DFT results

Within r2SCAN+rVV10, Zr2Co2Zn [P4/mbm, #127] is found to have a net magnetic moment μ of 0.00 μB per atom.
Within r2SCAN+rVV10, MgMnGa4Se8 [P-4, #81] is found to have a net magnetic moment μ of 0.00 μB per atom.
Mo3CoB3 [Cmcm, #63] was studied in r²SCAN, where its net magnetic moment μ equals 0.00 μB per atom.
Within r2SCAN+U, Mg(IO3)2 [P21, #4] is found to have a net magnetic moment μ of 0.00 μB per atom.
Within r2SCAN+rVV10, NiRh2Se4 [C2/m, #12] is found to have a net magnetic moment μ of 0.00 μB per atom.
Bi2MgMnO6 [P21/c] was studied in r2SCAN+U, where its net magnetic moment μ equals 0.00 μB per atom.
FeCo3Al2 [P-3m1, #164] was studied in r²SCAN, where its net magnetic moment μ equals 0.85 μB per atom.
Within r²SCAN, Ho3Cu2Ga4 [P3m1, #156] (remark: 4f moments left out) is found to have a net magnetic moment μ of 0.00 μB per atom.
Within r²SCAN, TiTa2C3 [P-3m1, #164] is found to have a net magnetic moment μ of 0.00 μB per atom.
Sr2CdP2 [Cmc21, #36] was studied in HSE06, where its net magnetic moment μ equals 0.00 μB per atom.
Sc2SbS [Pnma, #62] was studied in r2SCAN+rVV10, where its net magnetic moment μ equals 0.00 μB per atom.
Within r2SCAN+rVV10, L11 PtCu [R-3m, #166] is found to have a net magnetic moment μ of 0.00 μB per atom.